PbPt(PO4)2 (space group C2/m) by r2SCAN => conduction-band effective mass 1.10 m_e